{"formula": "Cu1 Ga2 La1 Rh1", "sg": "I4̄m2, no. 119", "xc": "r²SCAN", "reflectance (450 nm) [%]": 44, "reflectance (550 nm) [%]": 50, "reflectance (633 nm) [%]": 57, "reflectance (650 nm) [%]": 57}